DFT results

Crystal & Case & Theory & Remark & Result \\
\hline
gaseous Mn(allyl)2⁻ & quintet, anion of: bis(allyl)manganese & ωB97X-D3(BJ) & a ground state's spin is unsure & shortest central atom–ligand distance d(Mn–C) 2.066 Å; longest centre–ligand distance r$_{max}$(Mn–C) 2.381 Å; allyl-Mn-allyl angle 156 degrees \\
gaseous MnCp2 & - & PBE0-D3(BJ) & a ground state's spin is unsure & shortest Mn-C distance, centre to ligand 2.363 Å; longest Mn-C bond length, centre to ligand 2.416 Å; q(Mn) of the central atom, IAO 1.45 e; atoms-in-molecules (AIM) charge of the central Mn atom 1.27 e \\
gaseous Mn(MeCp)(CO)⁻ & quartet, anion of: carbonyl(methylcyclopentadienyl)manganese & ωB97X-D3(BJ) & - & shortest central atom–ligand distance d(Mn–C) 1.780 Å; longest centre–ligand distance r$_{max}$(Mn–C) 2.526 Å; C-Mn-MeCp angle 153 degrees \\
gaseous MnCp(CO)2(PEt3) & - & PBE0-D3(BJ) & - & shortest Mn-C distance, centre to ligand 1.754 Å; longest Mn-C bond length, centre to ligand 2.137 Å; r(Mn-P) between the central atom and the ligand 2.199 Å; q(Mn) of the central atom, IAO 0.46 e; atoms-in-molecules (AIM) charge of the central Mn atom 0.82 e \\